Simulation summary

the aqueous oxidation of the Si-Ge bond of SiF3-GeH3 (a cluster model of SiGe) by peracetic acid, 3 further explicit waters, etchant at 1 mol/L, multistep oxidation
functional: LC-ωPBE-D3(BJ)/SMD//B3LYP-D4
remark: this method missed its lab check; the change with temperature is unreliable; ωB97M-V's barriers for Ge and SiGe are far above those from measured etch rates
log10 of the Eyring rate per bond in s⁻¹ (80 °C, 1 mol/L of etchant): 1.6

HCl-mediated Si–O bond cleavage of Si(OH)₃-OH in water, reactants plus 3 explicit H2O, preformed etchant complex conc. 1 M, associative mechanism
functional: r²SCAN-D4/SMD//B3LYP-D4
remark: this method missed its lab check; the change with temperature is unreliable
log10 of the Eyring rate per bond in s⁻¹ (80 °C, 1 mol/L of preassociated etchant): -0.3

Ti-O bond-breaking reaction in wet etching of Ti silicate by aqueous H₃PO₄ (cluster model Ti(OH)₃-OSi(OH)₃), microsolvated by 3 extra waters, 1 mol/L etchant, metal binds the entering ligand first
functional: r²SCAN-D4/SMD//B3LYP-D4
remark: this method missed its lab check; the change with temperature is unreliable; the metal has fewer neighbors than in many solids, so may react far more easily than its film; the metal may hold too few waters; ωB97M-V's barriers on metals are below measured ones; forms with a further bridge, which can be much lower, were left out
log10 of the Eyring rate per bond in s⁻¹ (80 °C, 1 mol/L of etchant): 5.7
log10 of the Eyring rate per bond in s⁻¹ (160 °C, 1 mol/L of etchant): 7.1

aqueous cleavage of the Si-O bond of Si(OH)2-O in the ring Si(OH)2O(SiH2O)2 (a cluster model of strained SiO2) by water (helped by H3PO4), associative attack at 1 molar etchant, with 3 more water molecules included explicitly
functional: ωB97M-V/C-PCM//B3LYP-D4
remark: this method missed its lab check; the change with temperature is unreliable
log10 of the Eyring rate per bond in s⁻¹ (80 °C, 1 mol/L of etchant): -2.1
log10 of the Eyring rate per bond in s⁻¹ (160 °C, 1 mol/L of etchant): -1.6

aqueous-phase H₂O₂ oxidation of the Ge-H bond in Ge(OH)₃-H, microsolvated by 3 additional H2O, c(etchant) = 1 mol/L, oxidation in multiple steps
functional: LC-ωPBE-D3(BJ)/SMD//B3LYP-D4
remark: this method missed its lab check; the change with temperature is unreliable; ωB97M-V's barriers for Ge and SiGe are far above those from measured etch rates
log10 of the Eyring rate per bond in s⁻¹ (80 °C, 1 mol/L of etchant): -13.0

wet-etch step in which aqueous Cl⁻ breaks the Ge-O bond of the GeO₂ cluster model Ge(OH)₃-OGe(OH)₃, associative attack at 1 molar etchant, with 3 more water molecules included explicitly
functional: r²SCAN-D4/SMD//B3LYP-D4
remark: this method missed its lab check; the change with temperature is unreliable
log10 of the Eyring rate per bond in s⁻¹ (80 °C, 1 mol/L of etchant): 2.7

Si-N bond-breaking reaction in wet etching of silicon nitride by aqueous HF plus H₃O⁺ (cluster model SiF₃-N(SiH₃)₂), reactants plus 3 explicit H2O, preformed etchant complex conc. 1 M, associative mechanism
functional: LC-ωPBE-D3(BJ)/SMD//B3LYP-D4
remark: this method missed its lab check; the change with temperature is unreliable; ωB97M-V's Si-N barriers are far below those from measured etch rates
log10 of the Eyring rate per bond in s⁻¹ (80 °C, 1 mol/L of preassociated etchant): 3.8

acid hydrolysis of the Hf–O bond in the HfO₂ cluster model Hf(OH)₃-OHf(OH)₃ by aqueous H₃O⁺, 1 further explicit water, etchant at 1 mol/L, hydrolysis
functional: LC-ωPBE-D3(BJ)/SMD//B3LYP-D4
remark: this method missed its lab check; the change with temperature is unreliable; the metal has fewer neighbors than in many solids, so may react far more easily than its film; the metal may hold too few waters; with so few waters the separated reactants lie too high, so the etchant seems too reactive; ωB97M-V's barriers on metals are below measured ones; forms with a further bridge, which can be much lower, were left out
log10 of the Eyring rate per bond in s⁻¹ (80 °C, 1 mol/L of etchant): 4.2
log10 of the Eyring rate per bond in s⁻¹ (160 °C, 1 mol/L of etchant): 5.7

rupture of the Ge–N linkage of Ge(OH)₃-NHGe(OH)₃, a molecular model of the oxidised germanium nitride surface, by the F⁻ anion in aqueous medium, associative attack at 1 molar etchant, with 3 more water molecules included explicitly
functional: LC-ωPBE-D3(BJ)/SMD//B3LYP-D4
remark: this method missed its lab check; the change with temperature is unreliable
log10 of the Eyring rate per bond in s⁻¹ (80 °C, 1 mol/L of etchant): 2.3

Si–Cl bond scission by HF₂⁻(aq) in the Si(SiH₃)₃–Cl cluster representing a halogen-etched Si surface, reactants plus 3 explicit H2O, etchant conc. 1 M, direct non-adduct route
functional: r²SCAN-D4/SMD//B3LYP-D4
remark: this method missed its lab check; the change with temperature is unreliable; rough, as its top isn't a saddle
log10 of the Eyring rate per bond in s⁻¹ (80 °C, 1 mol/L of etchant): 2.5

water-induced Si–C bond rupture in a low-κ organosilicate modeled as a Si(CH₃)₃-CH₃ cluster in aqueous solution, 3 further explicit waters, in pure water, dissociative path
functional: LC-ωPBE-D3(BJ)/SMD//B3LYP-D4
remark: this method missed its lab check; the change with temperature is unreliable
log10 of the Eyring rate per bond in s⁻¹ (80 °C, in pure water): -20.6
log10 of the Eyring rate per bond in s⁻¹ (160 °C, in pure water): -15.6

aqueous-phase In–O bond scission by HF₂⁻ in the indium silicate model cluster [In(OH)₃-OSi(OH)₃]⁻, microsolvated by 3 extra waters, 1 mol/L etchant, metal binds the entering ligand first
functional: LC-ωPBE-D3(BJ)/SMD//B3LYP-D4
remark: this method missed its lab check; the change with temperature is unreliable; continuum solvation is poor at so high a charge; the metal has fewer neighbors than in many solids, so may react far more easily than its film; the metal may hold too few waters; ωB97M-V's barriers on metals are below measured ones; forms with a further bridge, which can be much lower, were left out
log10 of the Eyring rate per bond in s⁻¹ (80 °C, 1 mol/L of etchant): 8.9

acid hydrolysis of the Si–O bond in the SiO₂ cluster model Si(OH)₃-OSi(OH)₃ by aqueous H₃O⁺, associative attack at 1 molar etchant, with 4 more water molecules included explicitly
functional: PBE0-D3(BJ)/SMD//B3LYP-D4
remark: this method missed its lab check; the change with temperature is unreliable; probably too high, as the hydronium must stay beside the bond
log10 of the Eyring rate per bond in s⁻¹ (80 °C, 1 mol/L of etchant): -1.1
log10 of the Eyring rate per bond in s⁻¹ (160 °C, 1 mol/L of etchant): -0.5

water attack on cluster-modeled GeTe (GeH₂(OH)-TeGeH₃) with Ge-Te bond rupture in aqueous solution, in neat water with 3 additional explicit waters, direct route without adduct formation
functional: ωB97M-V/C-PCM//B3LYP-D4
remark: this method missed its lab check; the change with temperature is unreliable
log10 of the Eyring rate per bond in s⁻¹ (80 °C, in pure water): 1.0
log10 of the Eyring rate per bond in s⁻¹ (160 °C, in pure water): 1.6

aqueous cleavage of the Si-B bond of Si(OH)3-BH3⁻ (a cluster model of boron-doped silicon) by OH⁻, reactants plus 3 explicit H2O, etchant conc. 1 M, dissociative mechanism
functional: ωB97M-V/C-PCM//B3LYP-D4
remark: this method missed its lab check; the change with temperature is unreliable; continuum solvation is poor at so high a charge
log10 of the Eyring rate per bond in s⁻¹ (80 °C, 1 mol/L of etchant): -9.3

aqueous-phase reaction of OH⁻ with Si(OH)₃-SiH₃ (Si cluster model) that breaks the Si-Si bond, 1 further explicit water, etchant at 1 mol/L, associative path
functional: PBE0-D3(BJ)/SMD//B3LYP-D4
remark: this method missed its lab check; the change with temperature is unreliable; with so few waters the separated reactants lie too high, so the etchant seems too reactive
log10 of the Eyring rate per bond in s⁻¹ (80 °C, 1 mol/L of etchant): 5.1

aqueous cleavage of the Sn-O bond of Sn(OH)3-OZn(OH)(H2O)2 (a cluster model of an oxide of In, Ga, Zn or Sn, such as IGZO or ITO) by acid hydrolysis with H3O⁺, extra explicit H2O: 3, etchant: 1 mol/L, reaction type: hydrolysis
functional: LC-ωPBE-D3(BJ)/SMD//B3LYP-D4
remark: this method missed its lab check; the change with temperature is unreliable; the metal has fewer neighbors than in many solids, so may react far more easily than its film; the metal may hold too few waters; ωB97M-V's barriers on metals are below measured ones; forms with a further bridge, which can be much lower, were left out
log10 of the Eyring rate per bond in s⁻¹ (80 °C, 1 mol/L of etchant): 1.9
log10 of the Eyring rate per bond in s⁻¹ (160 °C, 1 mol/L of etchant): 3.9

Ti–N bond cleavage in Ti(OH)₃-NHTi(OH)₃ (a cluster model of an oxidized titanium nitride surface) by HCl in aqueous solution, with 3 extra waters treated explicitly, 1 mol L⁻¹ preassembled etchant, metal first coordinates the incoming group
functional: PBE0-D3(BJ)/SMD//B3LYP-D4
remark: this method missed its lab check; the change with temperature is unreliable; the metal has fewer neighbors than in many solids, so may react far more easily than its film; the metal may hold too few waters; ωB97M-V's barriers on metals are below measured ones; forms with a further bridge, which can be much lower, were left out
log10 of the Eyring rate per bond in s⁻¹ (80 °C, 1 mol/L of preassociated etchant): 9.1

aqueous hydrolysis of the Si-O bond of SiF₃-OSi(NH₂)₃ (SiON cluster model) assisted by H₃PO₄, associative attack at 1 molar etchant, with 3 more water molecules included explicitly
functional: PBE0-D3(BJ)/SMD//B3LYP-D4
remark: this method missed its lab check; the change with temperature is unreliable
log10 of the Eyring rate per bond in s⁻¹ (80 °C, 1 mol/L of etchant): 6.9
log10 of the Eyring rate per bond in s⁻¹ (160 °C, 1 mol/L of etchant): 7.8

hydrolytic Si–N scission mediated by aqueous H₃PO₄ in a Si(NHSiH₃)(NH₂)₂-NH₂ cluster representing silicon nitride, associative attack at 1 molar etchant, with 3 more water molecules included explicitly
functional: r²SCAN-D4/SMD//B3LYP-D4
remark: this method missed its lab check; the change with temperature is unreliable; ωB97M-V's Si-N barriers are far below those from measured etch rates
log10 of the Eyring rate per bond in s⁻¹ (80 °C, 1 mol/L of etchant): 8.7
log10 of the Eyring rate per bond in s⁻¹ (160 °C, 1 mol/L of etchant): 8.9

Ge-Si bond breaking by HF(aq) plus H₃O⁺(aq) in SiGe modeled as a Ge(SiH₃)(OH)₂-SiH₃ cluster, reactants plus 3 explicit H2O, preformed etchant complex conc. 1 M, associative mechanism
functional: ωB97M-V/C-PCM//B3LYP-D4
remark: this method missed its lab check; the change with temperature is unreliable; ωB97M-V's barriers for Ge and SiGe are far above those from measured etch rates
log10 of the Eyring rate per bond in s⁻¹ (80 °C, 1 mol/L of preassociated etchant): -14.9

aqueous cleavage of the Si-H bond of Si(AsH2)(SiH3)(OH)-H (a cluster model of silicon with arsenic) by HF2⁻, associative attack at 1 molar etchant, with 3 more water molecules included explicitly
functional: PBE0-D3(BJ)/SMD//B3LYP-D4
remark: this method missed its lab check; the change with temperature is unreliable
log10 of the Eyring rate per bond in s⁻¹ (80 °C, 1 mol/L of etchant): 3.2

reaction of H₃PO₄ with Si(OSiH₃)₃–OSiH₃ (model compound for SiO₂) that cleaves the Si–O linkage in aqueous solution, associative attack at 1 molar etchant, with 3 more water molecules included explicitly
functional: PBE0-D3(BJ)/SMD//B3LYP-D4
remark: this method missed its lab check; the change with temperature is unreliable
log10 of the Eyring rate per bond in s⁻¹ (80 °C, 1 mol/L of etchant): -0.6
log10 of the Eyring rate per bond in s⁻¹ (160 °C, 1 mol/L of etchant): -0.3

aqueous cleavage of the Si-O bond of Si(OH)3-OAs(OH)2 (a cluster model of arsenic-doped oxide) by water, extra explicit H2O: 3, medium: pure water, mechanism: associative
functional: LC-ωPBE-D3(BJ)/SMD//B3LYP-D4
remark: this method missed its lab check; the change with temperature is unreliable
log10 of the Eyring rate per bond in s⁻¹ (80 °C, in pure water): 0.0
log10 of the Eyring rate per bond in s⁻¹ (160 °C, in pure water): 0.5